Computed values

DFT-r2SCAN run on Ta2ON2 [I4/mmm] finished: magnetic moment = 0.0 μ_B/atom